DFT results

Hf4Ir7Ge6 (Im-3m) was studied in r2SCAN, where its elastic constant C11 equals 348 GPa, its elastic constant C12 equals 159 GPa and its elastic constant C44 equals 111 GPa.
Sc2Ni3IrGe4 (P-4m2) was studied in r2SCAN, where its elastic constant C11 equals 212 GPa, its elastic constant C12 equals 100 GPa, its elastic constant C13 equals 137 GPa, its elastic constant C33 equals 211 GPa, its elastic constant C44 equals 56.7 GPa and its elastic constant C66 equals 71.1 GPa.
AgIn3P2Te2 (P-4m2) was studied in r²SCAN+rVV10, where its elastic constant C11 equals 91.1 GPa, its elastic constant C12 equals 29.4 GPa, its elastic constant C13 equals 46.7 GPa, its elastic constant C33 equals 76.4 GPa, its elastic constant C44 equals 23.2 GPa and its elastic constant C66 equals 13.3 GPa.
Within r2SCAN, BaPt2S3 (P41212) is found to have an elastic constant C11 of 126 GPa, an elastic constant C12 of 50.2 GPa, an elastic constant C13 of 44.2 GPa, an elastic constant C33 of 119 GPa, an elastic constant C44 of 9.1 GPa and an elastic constant C66 of 22.9 GPa.
Within r2SCAN, TaNb2W8 (C2/m) is found to have an elastic constant C11 of 475 GPa, an elastic constant C12 of 179 GPa, an elastic constant C13 of 186 GPa, an elastic constant C22 of 481 GPa, an elastic constant C23 of 182 GPa and an elastic constant C33 of 470 GPa.
Within r2SCAN, Bi6SeO12 (R-3) is found to have an elastic constant C15 of -7.7 GPa.
WSe6ICl6 (P-1) was studied in r²SCAN+U+rVV10, where its elastic constant C45 equals 1.1 GPa, its elastic constant C46 equals 1.4 GPa and its elastic constant C56 equals -1.1 GPa.
Mg2TaAl5 (I4/mmm) was studied in r2SCAN, where its elastic constant C11 equals 162 GPa, its elastic constant C12 equals 80.2 GPa, its elastic constant C13 equals 44.3 GPa, its elastic constant C33 equals 166 GPa, its elastic constant C44 equals 29.7 GPa and its elastic constant C66 equals 95.6 GPa.
SrRu2SiP (I4mm) was studied in r2SCAN, where its elastic constant C11 equals 240 GPa, its elastic constant C12 equals 92.1 GPa, its elastic constant C13 equals 42.8 GPa, its elastic constant C33 equals 76.8 GPa, its elastic constant C44 equals 66.4 GPa and its elastic constant C66 equals 122 GPa.
Within r2SCAN, Nb2VMo2 (R-3m) is found to have an elastic constant C11 of 313 GPa, an elastic constant C12 of 160 GPa, an elastic constant C13 of 182 GPa, an elastic constant C33 of 253 GPa, an elastic constant C44 of 97.4 GPa and an elastic constant C14 of 26.5 GPa.
Within r2SCAN, CaMnRhP2 (I-4m2) is found to have an elastic constant C11 of 194 GPa, an elastic constant C12 of 56.3 GPa, an elastic constant C13 of 70.9 GPa, an elastic constant C33 of 180 GPa, an elastic constant C44 of 76.0 GPa and an elastic constant C66 of 58.1 GPa.
Cd2TeS (R3m) was studied in r²SCAN+rVV10, where its elastic constant C11 equals 74.3 GPa, its elastic constant C12 equals 38.7 GPa, its elastic constant C13 equals 35.7 GPa, its elastic constant C33 equals 81.5 GPa, its elastic constant C44 equals 11.7 GPa and its elastic constant C14 equals -6.2 GPa.
YSeF (Cmcm) was studied in r2SCAN, where its elastic constant C11 equals 187 GPa, its elastic constant C12 equals 29.7 GPa, its elastic constant C13 equals 28.0 GPa, its elastic constant C22 equals 70.7 GPa, its elastic constant C23 equals 31.5 GPa and its elastic constant C33 equals 137 GPa.
Sc2Ga2Al (Fdd2) was studied in r2SCAN, where its elastic constant C11 equals 169 GPa, its elastic constant C12 equals 54.4 GPa, its elastic constant C13 equals 40.7 GPa, its elastic constant C22 equals 142 GPa, its elastic constant C23 equals 58.6 GPa and its elastic constant C33 equals 169 GPa.
Within r2SCAN, YAgSn2 (P4/mmm) is found to have an elastic constant C11 of 92.6 GPa, an elastic constant C12 of 65.0 GPa, an elastic constant C13 of 49.4 GPa, an elastic constant C33 of 119 GPa, an elastic constant C44 of 26.3 GPa and an elastic constant C66 of 33.2 GPa.
Within r2SCAN, Ba2Ga3Si (Fmmm) is found to have an elastic constant C11 of 113 GPa, an elastic constant C12 of 17.1 GPa, an elastic constant C13 of 21.0 GPa, an elastic constant C22 of 88.2 GPa, an elastic constant C23 of 17.5 GPa and an elastic constant C33 of 115 GPa.
Within r2SCAN, Y2AlSe (Cmcm) is found to have an elastic constant C44 of 36.7 GPa, an elastic constant C55 of 77.6 GPa and an elastic constant C66 of 39.6 GPa.
MgInTiS4 (Imma) was studied in r2SCAN, where its elastic constant C11 equals 119 GPa, its elastic constant C12 equals 41.3 GPa, its elastic constant C13 equals 58.1 GPa, its elastic constant C22 equals 126 GPa, its elastic constant C23 equals 69.9 GPa and its elastic constant C33 equals 105 GPa.
Within r2SCAN, NiRhSn2 (Pnnm) is found to have an elastic constant C44 of 27.8 GPa, an elastic constant C55 of 83.5 GPa and an elastic constant C66 of 85.7 GPa.
Within r²SCAN+rVV10, HgAsP (P-1) is found to have an elastic constant C44 of 7.3 GPa, an elastic constant C55 of 9.3 GPa, an elastic constant C66 of 44.9 GPa, an elastic constant C14 of -1.5 GPa, an elastic constant C15 of -0.4 GPa and an elastic constant C16 of 5.5 GPa.
Ag3Zn4 (Immm) was studied in r2SCAN, where its elastic constant C44 equals 64.4 GPa, its elastic constant C55 equals 45.0 GPa and its elastic constant C66 equals 62.1 GPa.
BaCaFe4O7 (Cc) was studied in r²SCAN+U, where its elastic constant C46 equals -5.5 GPa.
AuSc3O6 (P-1) was studied in r2SCAN, where its elastic constant C44 equals 77.7 GPa, its elastic constant C55 equals 99.4 GPa, its elastic constant C66 equals 62.4 GPa, its elastic constant C14 equals 9.3 GPa, its elastic constant C15 equals 8.0 GPa and its elastic constant C16 equals -1.6 GPa.
SrCaRuO4 (I4mm) was studied in r2SCAN, where its elastic constant C11 equals 325 GPa, its elastic constant C12 equals 56.8 GPa, its elastic constant C13 equals 85.6 GPa, its elastic constant C33 equals 265 GPa, its elastic constant C44 equals 57.3 GPa and its elastic constant C66 equals 50.2 GPa.
Within r²SCAN+U, Ag2MnF5 (C2/c) is found to have an elastic constant C46 of -5.1 GPa.
C12H22Br2 (C2/c) was studied in r²SCAN+rVV10, where its elastic constant C11 equals 29.7 GPa, its elastic constant C12 equals 7.5 GPa, its elastic constant C13 equals 7.5 GPa, its elastic constant C22 equals 25.0 GPa, its elastic constant C23 equals 4.2 GPa and its elastic constant C33 equals 21.7 GPa.
Within r2SCAN, Ba2ZnIrO6 (Fm-3m) is found to have an elastic constant C11 of 195 GPa, an elastic constant C12 of 113 GPa and an elastic constant C44 of 83.9 GPa.
HfTi3N4 (Cmmm) was studied in r2SCAN, where its elastic constant C44 equals 164 GPa, its elastic constant C55 equals 232 GPa and its elastic constant C66 equals 162 GPa.
Within r²SCAN+rVV10, C15H14Cl2CuN6O2 (P-1) is found to have an elastic constant C24 of 2.7 GPa, an elastic constant C25 of -1.4 GPa, an elastic constant C26 of -4.1 GPa, an elastic constant C34 of 2.3 GPa, an elastic constant C35 of 3.4 GPa and an elastic constant C36 of -0.4 GPa.
As2OS2 (P1) was studied in r²SCAN+rVV10, where its elastic constant C45 equals -2.7 GPa, its elastic constant C46 equals -2.0 GPa and its elastic constant C56 equals 6.4 GPa.
Ti10Si3Sb3 (P-62m) was studied in r2SCAN, where its elastic constant C11 equals 216 GPa, its elastic constant C12 equals 133 GPa, its elastic constant C13 equals 53.1 GPa, its elastic constant C33 equals 253 GPa and its elastic constant C44 equals 41.1 GPa.
Within r²SCAN+rVV10, C12H10MnN2O6 (C2/c) is found to have an elastic constant C11 of 36.0 GPa, an elastic constant C12 of 18.8 GPa, an elastic constant C13 of 11.2 GPa, an elastic constant C22 of 110 GPa, an elastic constant C23 of 11.0 GPa and an elastic constant C33 of 28.7 GPa.